First-principles data

rhombohedral Bi2Te3 (space group R-3m), interstitial Fe, with the pure elements as reservoirs
functional: hybrid DFT (HSE06)
remark: a lower state may be missing; a hybrid suits this metal reservoir poorly; not checked against measurements
formation energy for E_F in the middle of the band gap: 0.26 eV
defect charge state q (E_F at midgap): 2 e
formation energy at the VBM for charge state +2: -0.61 eV
formation energy at the VBM for charge state +1: 0.23 eV